Calculated properties

In the lab, LiCrGeO4 (spinel, Fd-3m) shows a density of 4.72 g/cm³ (X-ray density). With r2SCAN, we obtain for spinel LiCrGeO4 (Imma) a volumetric mass density of 4.70 g/cm³, an energy relative to competing phases of -30 meV/atom and a cohesive energy of the solid of 5.10 eV atom⁻¹.

With r2SCAN, we obtain for Sc4Pt3Ag (R-3m) a volumetric mass density of 9.98 g/cm³, an energy relative to competing phases of 5 meV/atom, a cohesive energy of the solid of 5.57 eV atom⁻¹ and a density of states at the Fermi level of 0.60 per eV per atom.

With r2SCAN, we obtain for orthorhombic BaAg2Au3 (Cmcm) a volume per atom of 24 Å3/atom.

With r2SCAN+rVV10, we obtain for the (1 2 1) surface of orthorhombic Li4Ba3Bi4 (Immm) an E_surf of 0.6 J m⁻².

With r2SCANh, we obtain for tetragonal ZnInGaTe4 (I-4) a calculated electronic band gap of 1.9 eV.

Calculations on tetragonal TaNb2B2 (P4/mbm) (wavelength: 633, thickness: 10) with r2SCAN, from the optical spectrum yield a free-carrier plasma energy of 4.66 eV.

With Slack's formula on r2SCAN's elastic constants, we obtain for Zn2PI (I-42d) a phonon thermal conductivity at T = 300 K (Slack model) of 2.34 W m⁻¹ K⁻¹.

With r2SCAN+rVV10, we obtain for the (1 1 0) surface of ullmannite-type IrSbSe (P213) an E_surf of 1.8 J m⁻².

With linear response in r2SCAN, we obtain for Sc5O7 (C2/m) (spin-orbit: if heavy) a total EPC strength of 0.29.

With r2SCAN+D4, with independent particles, we obtain for rhombohedral As8S3 (R-3m) (gap: HSE06) a film thickness required to reach an optical density of 3 at 193 nm of 50 nm, a 193 nm refractive index (RI) of the film of 0.96 and an Im(ñ) of the film at 193 nm of 2.25.

With r2SCAN+rVV10, we obtain for the (1 1 -1) surface of monoclinic barium superoxide (C2/c) a work function φ of 5.3 eV.

Calculations on the (3 3 2) surface of tetragonal Fe8Si (I4/mmm) with r2SCAN yield a work function φ of 3.8 eV.

Calculations on monoclinic Hg8In (C2/m) with r2SCAN yield a ratio of the two largest principal plasma energies (smaller/larger) of 0.99, a planar-surface αs of 30 %, a plasmonic quality factor −ε1/ε2 at 1550 nm of 3.29, a reflectance (1550 nm) of 93 % and a reflectance contrast between polarisations at 1550 nm of 4 points.

Calculations on tetragonal Ag3SnTe4 (I-42m) with Boltzmann equation in r2SCAN+rVV10 (remark: without scattering by electrons; metallic, and in good metals electrons carry most of the heat; the lattice part leaves out scattering by electrons, so may be too high) yield an electronic thermal conductivity at 300 K from the Wiedemann–Franz law (PBEsol+SOC) of 12.00 W m⁻¹ K⁻¹, a max-to-min anisotropy ratio of the phonon thermal conductivity at 300 K from r²SCAN BTE calculations of 1.22, a lowest directional κL at 300 K (r2SCAN, phonon BTE) of 1.33 W m⁻¹ K⁻¹ and a r²SCAN+rVV10 κl,avg at T = 300 K of 1.42 W m⁻¹ K⁻¹.

Calculations on BaY2O2 (I4/mmm) with r2SCAN+rVV10 yield a ratio of the two largest principal plasma energies (smaller/larger) of 1, a planar-surface αs of 59 %, a daylight transmittance at a film thickness of 10 nm of 66 %, a plasmonic quality factor −ε1/ε2 at 1550 nm of 0.12, a reflectance (1550 nm) of 59 % and a reflectance contrast between polarisations at 1550 nm of 15 points.

With HSE06, we obtain for Mg2CdZn2Te5 (C2) a calculated smallest direct gap of 2.44 eV, a volumetric mass density of 4.81 g/cm³ and an energy relative to competing phases of 10 meV/atom.

With r2SCANh, of the electrons alone, at long wavelengths, we obtain for tetragonal Cu2AlBSe4 (I-4) a n_max − n_min of 0.015 and a refr. index of 2.675.

With r2SCAN, we obtain for tetragonal CuAu2AsSe4 (I-4) an a* minus b* in the CIE L*a*b* colour space of -14.5.

With r2SCAN, we obtain for rhombohedral Ac6OsO12 (R-3) (remark: the magnetic order is undecided) a largest local moment of 0.91 μB, a saturation magnetization of 0.07 T and a min(E_non-FM) − EFM of 0.0 meV per magnetic atom.

With Boltzmann equation in the hybrid HSE06, we obtain for NiSc7Br12 (R-3) (temperature: 300) (remark: without scattering by spins, k-mesh untested) a direction-averaged lattice thermal conductivity κ_lat at 300 K from the HSE06 phonon BTE of 0.856 W m⁻¹ K⁻¹, a phonon thermal conductivity κph in the direction where it is lowest, from the Boltzmann equation with HSE06 at 300 K of 0.78 W m⁻¹ K⁻¹ and an anisotropy factor κ_lat(max)/κ_lat(min) at T = 300 K from the BTE with the HSE06 hybrid functional of 1.28.

Calculations on monoclinic Ce5N4F (C2/m) with r2SCAN yield a volume per atom of 17 Å3/atom.

Calculations on the (1 1 0) surface of cubic ThMg (Pm-3m) with r2SCAN yield a work function φ of 3.6 eV.

Calculations on cubic RuZn6 (Fm-3m) with r2SCAN yield a relative spread of the superconducting gap Δk across the Fermi surface in r2SCAN of 86 %, a clean-limit coherence length (r2SCAN) of 388 nm, an intrinsic London penetration depth calculated with r²SCAN of 72 nm, a r2SCAN-calculated λ × mean-squared phonon energy of 138 meV² and an Allen-Dynes logarithmic average frequency ωln calculated with the r2SCAN functional of 14.7 meV.

With r2SCAN, we obtain for trigonal Ca7LaN3 (P3m1) a ratio of the two largest principal plasma energies (smaller/larger) of 1, a planar-surface αs of 63 %, a daylight transmittance at a film thickness of 10 nm of 68 %, a plasmonic quality factor −ε1/ε2 at 633 nm of 0.00, a reflectance (633 nm) of 30 % and a reflectance contrast between polarisations at 633 nm of 4 points.